Calculated properties

r2SCAN on HSE06 geometries gives Mn at the Zr position in baddeleyite (zirconia) (charge +2, spin 1/2, about C1 symmetry, nucleus: O with 3 Zr at 2.16 to 2.23 Å, 2.96 Å from the atom with the most spin) (remark: the ground state is unsure; may be spin-contaminated; in a test radical the isotropic part was over 25% off the all-electron value) a ¹⁷O hyperfine coupling (A_xx + A_yy + A_zz)/3 of 88.5 MHz and an anisotropic part b of the ¹⁷O hyperfine interaction (A∥ = a_iso + 2b) of 108 MHz.
DD-PBE0 on HSE06 geometries predicts that a pair made of Nb at the Hf position and Lu at the Hf position in m-hafnium oxide (charge -1, spin 1/2, about C1 symmetry, nucleus: O with 3 Hf at 2.11 to 2.27 Å and 1 Nb at 2.21 Å, 2.21 Å from the atom with the most spin) has a ¹⁷O hyperfine coupling (A_xx + A_yy + A_zz)/3 of 0.54 MHz, an anisotropic part b of the ¹⁷O hyperfine interaction (A∥ = a_iso + 2b) of -3.28 MHz, a ¹⁷O C_Q of 1.10 MHz and an atomic spin population (Voronoi partitioning) of 0.029 electrons.
DFT-HSE06 gives Sc at the Hf position in ordered Hf₀.₅Zr₀.₅O₂ [Pc] (polar orthorhombic phase, Hf and Zr in alternate (001) planes, charge 0, spin 1/2, about C1 symmetry, nucleus: O with 2 Zr at 2.04 to 2.14 Å and 1 Hf at 2.15 Å, 2.77 Å from the atom with the most spin) (remark: a lower, rearranged state exists) a ¹⁷O hyperfine coupling (A_xx + A_yy + A_zz)/3 of -5.07 MHz, an anisotropic part b of the ¹⁷O hyperfine interaction (A∥ = a_iso + 2b) of -4.36 MHz, a ¹⁷O C_Q of 2.21 MHz, an EFG asymmetry parameter η of 0.75, an atomic spin population (Voronoi partitioning) of 0.023 electrons and an atomic s spin population ρ_s (PAW sphere) of 0.001 electrons.
r2SCAN on HSE06 geometries predicts that Pd at the Al position in corundum (alumina) (charge -2, spin 1/2, about C1 symmetry, nucleus: O with 3 Al at 1.77 to 1.88 Å and 1 Pd at 2.43 Å, 2.43 Å from the atom with the most spin) (remark: in a test radical the isotropic part was over 25% off the all-electron value) has a ¹⁷O hyperfine coupling (A_xx + A_yy + A_zz)/3 of -3.38 MHz and an anisotropic part b of the ¹⁷O hyperfine interaction (A∥ = a_iso + 2b) of -2.18 MHz.
PBEsol on HSE06 geometries predicts that a pair made of Sn at the Si position and P at the Si position in α-quartz silica [P3₂21] (charge 0, spin 1/2, about C1 symmetry, nucleus: O with 1 P at 1.49 Å and 1 Sn at 2.17 Å, 2.17 Å from the atom with the most spin) has a ¹⁷O hyperfine coupling (A_xx + A_yy + A_zz)/3 of -140 MHz, an anisotropic part b of the ¹⁷O hyperfine interaction (A∥ = a_iso + 2b) of -19.0 MHz, a ¹⁷O C_Q of -4.60 MHz and an atomic spin population (Voronoi partitioning) of 0.140 electrons.
PBEsol on HSE06 geometries gives Sn at the Hf position in zircon-type hafnium silicate (charge -1, spin 1/2, about D2d symmetry, nucleus: O with 1 Si at 1.61 Å, 1 Hf at 2.17 Å and 1 Sn at 2.20 Å, 2.2 Å from the atom with the most spin, mean of 4 alike) (remark: this charge is never the stable one) a ¹⁷O hyperfine coupling (A_xx + A_yy + A_zz)/3 of -95.3 MHz, an anisotropic part b of the ¹⁷O hyperfine interaction (A∥ = a_iso + 2b) of -9.82 MHz, a ¹⁷O C_Q of 3.07 MHz and an atomic spin population (Voronoi partitioning) of 0.073 electrons.
r2SCAN on HSE06 geometries predicts that a pair made of the Y vacancy and F at the O position in C-type yttrium oxide (charge -1, spin 1/2, on the Y site with 6 O at a mean 2.28 Å, about C1 symmetry, nucleus: O with 3 Y at 2.15 to 2.21 Å, 3.19 Å from the atom with the most spin) (remark: this charge is never the stable one; in a test radical the isotropic part was over 25% off the all-electron value) has a ¹⁷O hyperfine coupling (A_xx + A_yy + A_zz)/3 of -6.14 MHz and an anisotropic part b of the ¹⁷O hyperfine interaction (A∥ = a_iso + 2b) of -6.94 MHz.